formula & space group & case & method & surface energy [J/m2] \\
\hline
CaY2Au2CuIn3 (1 1 0) & Amm2, orthorhombic & thickness t = 5.4 Å & PET-OMat-S (machine-learned potential) & 1.0 \\